## monoclinic HfO2 (P21/c), C on O's site next to interstitial Cu
HSE results
remark: a level of C_O–Cu_i may be missing
metastable triple donor level (+2/+3) above Ev: 2.42 eV
metastable triple donor level (+2/+3) below Ec: 3.27 eV
metastable double donor level (+1/+2) above Ev: 2.76 eV
metastable double donor level (+1/+2) below Ec: 2.93 eV
metastable donor level (0/+1) above Ev: 2.27 eV
metastable donor level (0/+1) below Ec: 3.42 eV

## AlAs, Te–H defect pair (Te_As–H_i)
r²SCAN results
remark: Te_As–H_i(+2) is lower with its parts further apart
metastable double donor level (+1/+2) above Ev: 0.73 eV

## β-Ga2O3, S–Zn defect pair (S_O–Zn_Ga)
r²SCAN results
metastable transition level (+3/+4) above Ev: -0.36 eV
metastable triple donor level (+2/+3) above Ev: 1.22 eV
metastable double donor level (+1/+2) above Ev: 0.36 eV
metastable donor level (0/+1) above Ev: 1.09 eV
metastable acceptor level (-1/0) above Ev: 1.02 eV

## monoclinic ZrO2 (P21/c, monoclinic), Ge–Ge defect pair (Ge_Zr–Ge_Zr)
HSE results
metastable acceptor level (-1/0) above Ev: 4.07 eV
metastable acceptor level (-1/0) below Ec: 1.14 eV
metastable double acceptor level (-2/-1) above Ev: 3.33 eV
metastable double acceptor level (-2/-1) below Ec: 1.88 eV
metastable triple acceptor level (-3/-2) above Ev: 4.45 eV
metastable triple acceptor level (-3/-2) below Ec: 0.76 eV

## wurtzite AlN (P63mc), C on N's site next to Y on Al's site
HSE results
metastable triple donor level (+2/+3) above Ev: 0.71 eV
metastable triple donor level (+2/+3) below Ec: 4.89 eV
metastable double donor level (+1/+2) above Ev: 0.62 eV
metastable double donor level (+1/+2) below Ec: 4.97 eV
metastable donor level (0/+1) above Ev: 0.55 eV
metastable donor level (0/+1) below Ec: 5.05 eV

## anatase (TiO2), Mg–N defect pair (Mg_Ti–N_O)
r²SCAN results
remark: Mg_Ti–N_O(+5) has rearranged away from the named sites; Mg_Ti–N_O(+5) may not be converged
metastable transition level (+4/+5) above Ev: 2.10 eV

## cubic Y2O3 (Ia-3), F on O's site next to Ge on Y's site
r²SCAN results
metastable double donor level (+1/+2) above Ev: 2.94 eV
metastable donor level (0/+1) above Ev: 2.17 eV
metastable triple acceptor level (-3/-2) above Ev: 4.81 eV

## InGaZnO4 (P2/m, monoclinic), Li–vacancy defect pair (Li_Zn–V_In), ordered arrangement of the alloy atoms
r²SCAN results
remark: Li_Zn–v_In can rearrange into a lower defect
metastable triple acceptor level (-3/-2) above Ev: 0.63 eV

## hexagonal La2O3 (P-3m1), N on O's site
HSE results
remark: the host may rearrange around N_O(+5); N_O(+5) may not be converged
metastable transition level (+5/+6) above Ev: 0.31 eV
metastable transition level (+5/+6) below Ec: 5.00 eV

## beta-Si3N4, Ge-on-Si substitution
r²SCAN results
metastable acceptor level (-1/0) above Ev: 4.94 eV
metastable double acceptor level (-2/-1) above Ev: 3.12 eV

## wurtzite BeO (P63mc), vacancy of Be next to a vacancy of O
r²SCAN results
remark: v_Be–v_O(-4) is lower with its parts further apart; v_Be–v_O(-4) may not be converged
metastable transition level (-4/-3) above Ev: 8.56 eV

## α-Al2O3 (R-3c), Cl on O's site next to Ge on Al's site
HSE results
metastable double donor level (+1/+2) above Ev: 4.96 eV
metastable double donor level (+1/+2) below Ec: 3.15 eV
metastable donor level (0/+1) above Ev: 4.46 eV
metastable donor level (0/+1) below Ec: 3.64 eV